Simulation summary

(110)-oriented orthorhombic Ga9Ir3Sm2 surface (space group #63); r2SCAN meta-GGA; γ_surf: 1.38 J/m^2